Simulation summary

HfTi2V6Mn3 (space group Immm), under biaxial strain of -3.6% in the (001) plane, other dimensions fixed by PET-OMat-S (machine-learned potential) → lowest q = 0 optical phonon frequency ν_opt (minus sign if imaginary) 133.9 cm^-1
PtZr3SSe7 (space group P3m1) by LDA → formation enthalpy -1.17 eV per atom
Ni2InSb (space group P-6m2) by r2SCAN → average volume per atom 17.1 Å³ per atom
TlSe-type InGaTe2 (space group I4/mcm), -1% biaxial strain in the (110) plane by HISS → E_strain 1.150 meV/atom, average of the two in-plane principal stresses (tension taken as positive) -0.609 GPa